First-principles data

When N2H4* dissociation to NH2NH* + H* on O/Mo(110) with 8.0 O atoms/nm² (supercell area of 1.12 nm²) is calculated with harmonic transition-state theory on rev-vdW-DF2 (remark: this method missed its lab check on clean surfaces' barriers; the barrier may be too high, as the path starts above the reactants' lowest state; any barrier to entering the layer is left out), the log10 of the reactive sticking coefficient at 300 °C, neglecting site blocking by the layer is 0.0.